(11-20)-oriented Nb3Mo13 surface (R-3m, #166) / r²SCAN / surface energy σ 2.95 J/m²
(110)-oriented AgHgTeF surface (Pmma, #51) / r²SCAN (remark: perhaps lowered by a distortion) / surface energy σ 0.13 J/m²
(110)-oriented NbSn surface (P2_13, #198) / r²SCAN / surface energy σ 1.38 J/m²
(211)-oriented Ag3GeTe4 surface (Pm-3m, #221) / r2SCAN+rVV10 / surface energy σ 0.54 J/m²
(110)-oriented Sr14Nb6O29 surface (P1, #1) / r2SCAN+rVV10 (remark: may be polar) / surface energy σ 1.07 J/m²
Hf6In2N (Fm-3m), (100) surface / r²SCAN / surface energy σ 1.74 J/m²
(102)-oriented HgBeTe2 surface (I-42d, #122) / r²SCAN / surface energy σ 0.26 J/m²
(110)-oriented CaPb3 surface (Pm-3m, #221) / r²SCAN / surface energy σ 0.53 J/m²
Nb3Se4 (P63/m), (10-10) surface / r²SCAN / surface energy σ 0.63 J/m²
(100)-oriented Rb2Cd3SnP4 surface (Cm, #8) / r²SCAN / surface energy σ 0.42 J/m²
(312)-oriented V-phase Ti4Ni4Si7 surface, spin polarization neglected / r²SCAN / surface energy σ 1.92 J/m²
(201)-oriented ordered Sr1.5Ca0.5NCl surface (Cm, #8) / r2SCAN+rVV10 / surface energy σ 0.65 J/m²